First-principles data

According to Meep, on r2SCAN, NdZnIn (P6₃/mmc) has a dense-line contrast of the mask of 92.9 % and a reticle-induced offset in best focus between two pitches of 15.9 nm.
At the Meep, on r2SCAN level, PuIr₃B₂ (P6/mmm) shows a dense-line contrast of the mask of 97.4 % and a reticle-induced offset in best focus between two pitches of 5.8 nm.
At the Meep, on r2SCAN level, W7Mo (R-3m) shows a dense-line contrast of the mask of 90.4 % and a reticle-induced offset in best focus between two pitches of 11.5 nm.
At the Meep, on r2SCAN with the gap of HSE06 level, Dy2NiRuO6 (P21/c) shows a dense-line contrast of the mask of 100 % and a reticle-induced offset in best focus between two pitches of 15.4 nm.